First-principles data

orthorhombic PdSi(010) surface, 3.5 Å film by DFT-PBEsol => density of states within about 0.2 eV of the Fermi level 0.494 states/eV per atom